Calculated properties

When Sc₂Mn₅B₄ (space group No. 69) is calculated with DFT (r2SCAN), the principal EFG component V_zz at the Sc site is -1.79 ×10²¹ V/m², the scandium electric field gradient (EFG) asymmetry parameter is 0.46, the size of the Sc NMR quadrupolar coupling C_Q is 9.51 MHz, the highest Sc NQR frequency is 1.99 MHz, the principal EFG component V_zz at the B site is 1.15 ×10²¹ V/m² and the boron electric field gradient (EFG) asymmetry parameter is 0.87. We ran r2SCAN+rVV10 on C12H14Cu3N16O6 (space group P-1) and found that its avg. Bader vol. (Cu) is 10.8 Å³, its avg. Bader vol. (C) is 8.1 Å³, its avg. Bader vol. (O) is 17.2 Å³, its avg. Bader vol. (N) is 13.9 Å³ and its avg. Bader vol. (H) is 5.0 Å³. When YSc₂N₃ (space group No. 164) is calculated with DFT (r2SCAN), the bulk modulus B is 195 GPa. We ran DFT (r2SCAN) on SrRh2Si2 (space group I4/mmm) and found that its maximum ρλ over the transport axes is 21.2 ×10⁻¹⁶ Ω m². When Tl₂RuW₃O₁₂ (space group No. 12) is calculated with r2SCAN shifted to the HSE06 gap, the refractive index n (λ → ∞) is 2.47, the ε_∞ is 6.08, the real part of the complex refractive index at 589 nm is 2.60, the long-wavelength birefringence is 0.245, the birefringence (λ = 589 nm) is 0.332 and the direct absorption edge (α = 1 μm⁻¹) is 1.62 eV. We ran DFT (r2SCAN) on Mo₂Co₃Ga (space group No. 194) and found that its optical absorption per unit volume of a small spherical particle in water between 400 and 700 nm is 10 μm²/μm³ and its optical absorption per unit volume of a small spherical particle in water between 700 and 1350 nm is 3.7 μm²/μm³. When Y3Ag4Al4 (space group Immm) is calculated with DFT (r2SCAN), the avg. Bader vol. (Y) is 16.6 Å³, the avg. Bader vol. (Ag) is 26.3 Å³ and the avg. Bader vol. (Al) is 18.2 Å³. We ran r2SCAN+rVV10 on CsCrNpS₄ (space group No. 2) and found that its m*_h (15° off [110]) is 1.2 m_0 and its m*_h (13° off [1−10]) is 8.3 m_0.